Calculated properties

Formula & Case & Theory & Remark & Final-state (screening) part of the Al 2p shift (relative to the mean line inside the amorphous Al2O3 without the defect) [eV] \\
\hline
amorphous ZrO$_2$ film on amorphous Al$_2$O$_3$ & Al atom (bonded to 4 O at 1.76 to 1.95 Å and 1 Zr at 3.20 Å; 1.8 Å from the defect's centre; 1.0 Å into the amorphous Al2O3 from the interface) at an O vacancy (charge +1; spin moment 1 μB; 0.5 Å into the amorphous Al2O3 from the interface) in a stack & PBEsol ΔSCF on HSE06 geometries & atoms' shifts narrowly missed their lab check; one small model of the interface; includes a move of the unpaired electrons, which photoemission may not show; the frozen core made Al's shifts 12% off in test molecules & -0.74 \\